{"formula": "tetragonal NaMg2AlS4", "sg": "I-42m", "case": "(100) surface, film thickness 6.0 Å", "xc": "GGA-PBEsol", "E_vac − E_CBM [eV]": 3.66}
{"formula": "MgTe", "case": "(010) film, about 14 Å thick", "xc": "DFT-LDA", "E_vac − E_CBM [eV]": 3.68}
{"formula": "monoclinic Na2CrF4", "sg": "P21/c", "case": "(010) surface, film thickness 9.4 Å", "xc": "r²SCAN+rVV10", "E_vac − E_CBM [eV]": 1.09}
{"formula": "orthorhombic InAlAsSb", "sg": "Pmn21", "case": "(110) surface, film thickness 7.5 Å", "xc": "DFT-LDA", "E_vac − E_CBM [eV]": 3.93}
{"formula": "monoclinic Ba2ZnSn", "sg": "P21/m", "case": "(010) surface, film thickness 9.6 Å", "xc": "r2SCAN meta-GGA", "E_vac − E_CBM [eV]": 2.27}
{"formula": "GeI2", "sg": "P63mc", "case": "sheet, 4 layers", "xc": "HSE06 hybrid DFT", "E_vac − E_CBM [eV]": 3.56}
{"formula": "orthorhombic In2SeS", "sg": "Pmn21", "case": "(110) surface, film thickness 7.6 Å", "xc": "optB86b-vdW", "E_vac − E_CBM [eV]": 4.90}
{"formula": "rhombohedral RbScTe2", "sg": "R-3m", "case": "(11-20) surface, film thickness 10.6 Å", "xc": "r2SCAN meta-GGA", "E_vac − E_CBM [eV]": 3.04}
{"formula": "14H polytype of plumbous iodide", "case": "2D sheet, 4-layer stack", "xc": "HISS", "E_vac − E_CBM [eV]": 3.75}
{"formula": "rhombohedral ZrHgS2", "sg": "R-3m", "case": "(11-20) surface, film thickness 5.4 Å", "xc": "r2SCAN meta-GGA", "E_vac − E_CBM [eV]": 4.58}
{"formula": "tetragonal Al2PAs", "sg": "I-42d", "case": "(110) surface, film thickness 9.8 Å", "xc": "GGA-PBEsol", "E_vac − E_CBM [eV]": 4.74}
{"formula": "rhombohedral RbLi2YCl6", "sg": "R-3", "case": "(11-20) surface, film thickness 6.5 Å", "xc": "r2SCAN meta-GGA", "E_vac − E_CBM [eV]": 2.19}
{"formula": "rhombohedral Y2NiZnO6", "sg": "R-3", "case": "(11-20) surface, film thickness 5.4 Å", "xc": "r²SCAN+rVV10", "E_vac − E_CBM [eV]": 5.80}
{"formula": "HMnCl3", "case": "2D sheet", "xc": "HSE12", "E_vac − E_CBM [eV]": 2.34}
{"formula": "Mg3Hg2Se5", "sg": "I-4m2", "case": "(100) surface, 8.5 Å film", "xc": "HISS", "E_vac − E_CBM [eV]": 4.10}
{"formula": "CdZn2Se2Te", "sg": "P3m1", "case": "(11-20) surface, 6.3 Å film", "xc": "rev-vdW-DF2", "E_vac − E_CBM [eV]": 3.90}
{"formula": "monoclinic BaTiO3 (barium metatitanate)", "sg": "C2/m", "case": "(001) surface, film thickness 12.1 Å", "xc": "GGA-PBEsol", "E_vac − E_CBM [eV]": 2.90, "experiment": "BaTiO3 (P4mm): electron affinity 3.82 eV"}
{"formula": "orthorhombic MgInBr3", "sg": "Pnma", "case": "(001) surface, film thickness 15.1 Å", "xc": "HSE06@PBE", "E_vac − E_CBM [eV]": 3.53}
{"formula": "hexagonal MgCuAs", "sg": "P63mc", "case": "(11-20) surface, film thickness 4.1 Å", "xc": "mTASK", "E_vac − E_CBM [eV]": 2.82}
{"formula": "rhombohedral InGaF6", "sg": "R-3", "case": "(11-20) surface, film thickness 12.9 Å", "xc": "r²SCAN+D3(BJ)-ATM", "E_vac − E_CBM [eV]": 5.97}
{"formula": "V2S3", "sg": "R-3c", "case": "(10-11) surface, 4.6 Å film", "xc": "r2SCAN meta-GGA", "remark": "doubtful", "E_vac − E_CBM [eV]": 4.99}
{"formula": "KC2N5H4O6", "sg": "P1", "case": "sheet, 2 layers", "xc": "rVV10", "remark": "doubtful", "E_vac − E_CBM [eV]": 3.75}
{"formula": "orthorhombic InGa2P2Sb", "sg": "Imm2", "case": "(010) surface, film thickness 8.2 Å", "xc": "r²SCAN+rVV10", "E_vac − E_CBM [eV]": 4.08}
{"formula": "monoclinic YScTe3", "sg": "P21/m", "case": "(010) surface, film thickness 8.4 Å", "xc": "optPBE-vdW", "E_vac − E_CBM [eV]": 4.79}
{"formula": "SrAgTeF", "sg": "P4/nmm", "case": "(100) surface, 10.7 Å film", "xc": "r2SCAN meta-GGA", "E_vac − E_CBM [eV]": 2.31}
{"formula": "trigonal Cd3HgS2Te2", "sg": "P3m1", "case": "(11-20) surface, film thickness 8.7 Å", "xc": "HSE06 hybrid DFT", "E_vac − E_CBM [eV]": 3.83}
{"formula": "MgSnSi2O6", "case": "neutral Mg antisite on the Si site in a sheet, 30-atom host supercell", "xc": "HSE06 hybrid DFT", "remark": "doubtful", "E_vac − E_CBM [eV]": 4.49}
{"formula": "rhombohedral CdS (cadmium monosulfide)", "sg": "R3m", "case": "(11-20) surface, film thickness 8.2 Å", "xc": "HSEsol", "E_vac − E_CBM [eV]": 4.03, "experiment": "CdS (P63mc): electron affinity 4.5 eV (approximate value)"}
{"formula": "monoclinic Sn3Ge2S5Se5", "sg": "Cm", "case": "2D sheet, 2-layer stack", "xc": "HISS", "remark": "doubtful", "E_vac − E_CBM [eV]": 5.29}
{"formula": "orthorhombic SrSn2Se3", "sg": "Pmc21", "case": "(010) surface, film thickness 11.0 Å", "xc": "GGA-PBEsol", "E_vac − E_CBM [eV]": 3.68}
{"formula": "CdBiS2Cl", "sg": "C2/m", "case": "(110) surface, 11.3 Å film", "xc": "GGA-PBEsol", "E_vac − E_CBM [eV]": 4.02}
{"formula": "tetragonal Cs2IrClBr5", "sg": "I4mm", "case": "(100) surface, film thickness 11.0 Å", "xc": "r²SCAN+D3(BJ)-ATM", "E_vac − E_CBM [eV]": 6.02}